Calculated properties

- O hopping along Si¹⁺-O-Si³⁺ at a Si(110)/SiO2 interface, model A (across 20: Si-O-Si 144°): HSE06 (VASP, on relaxed structures) migration energy barrier 0.56 eV
- across-type hop 1 of one Si atom along Si³⁺–O–Si⁴⁺ at the Si(001)–SiO2 boundary (model A, 118° Si–O–Si bridge): HSE06 hybrid DFT migration energy barrier 0.71 eV
- S hopping along Si¹⁺-O-Si⁴⁺ at a Si(110)/SiO2 interface, model A (across 28: Si-O-Si 150°): r²SCAN (CP2K, on a learned potential's structure, mesh: 2) migration energy barrier 1.79 eV
- B hopping along Si²⁺-O-Si⁴⁺ at a Si(001)/SiO2 interface, model B (across 20: Si-O-Si 149°) with charge +1: HSE06 hybrid DFT migration energy barrier 0.86 eV
- Si⁰–Si²⁺–O diffusion pathway for antimony at the interface between (110) silicon and SiO2 (model A, entry 66: Si–Si = 2.34 Å, Si–O–Si = 151°): PET-MAD (a learned potential, repeats: 2x2x1) migration energy barrier 1.03 eV